DFT results

## hexagonal Ta4GeC2P (No. 187)
r2SCAN results
states at the Fermi level: 0.25 per eV per atom

## monoclinic calcium lanthanum uranium phosphide (Ca3La2UP6) (No. 12)
HSE06 results
theoretical least direct gap: 1.24 eV
theoretical band gap with spin-orbit coupling: 1.17 eV
theoretical least direct gap with spin-orbit coupling: 1.17 eV

## orthorhombic indium tantalum selenide (InTa2Se4) (No. 44)
r2SCAN+rVV10 results
elastic constant (C11): 140 GPa
elastic constant (C12): 14.9 GPa
elastic constant (C13): 38.7 GPa
elastic constant (C22): 69.1 GPa
elastic constant (C23): 12.6 GPa
elastic constant (C33): 137 GPa

## hexagonal Y-Mg-Zr compound YMg6Zr (No. 187)
r2SCAN results
resistivity times mean free path along worst axis: 25.0 ×10⁻¹⁶ Ω m²

## monoclinic magnesium chromate(VI) (No. 12)
r2SCAN shifted to the HSE06 gap results
refractive index at long wavelengths: 2.07
electronic permittivity: 4.28
refractive index at 589 nm: 2.16
birefringence at long wavelengths: 0.071
birefringence at 589 nm: 0.084
Abbe number: 16

## monoclinic Mg-Ag-Ga compound MgAg2Ga8 (No. 12)
r2SCAN results
resistivity times mean free path along worst axis: 19.7 ×10⁻¹⁶ Ω m²

## monoclinic La-Ru-Au compound La6Ru2Au (No. 12)
r2SCAN results
bulk modulus: 38 GPa

## trigonal FeMgTeO6 (No. 149)
r2SCAN+U results
elastic constant (C11): 261 GPa
elastic constant (C12): 131 GPa
elastic constant (C13): 58.5 GPa
elastic constant (C33): 155 GPa
elastic constant (C44): 50.6 GPa
elastic constant (C15): 5.2 GPa